{"compound": "orthorhombic Mg1 Te2 Tl2", "space_group": "#72", "system": "(010)-oriented surface", "method": "r²SCAN", "γ_surf [J m-2]": 0.13}
{"compound": "triclinic La17 Mn1 O36 Sn6", "space_group": "#1", "system": "(001)-oriented surface", "method": "r²SCAN", "remark": "perhaps lowered by a distortion", "γ_surf [J m-2]": 0.59}
{"compound": "orthorhombic Ca2 Cu2 Ga1", "space_group": "#71", "system": "(011)-oriented surface", "method": "r²SCAN", "γ_surf [J m-2]": 0.80}
{"compound": "hexagonal C3 Nb4 Zn1", "space_group": "#194", "system": "(0001)-oriented surface", "method": "r²SCAN", "γ_surf [J m-2]": 1.75}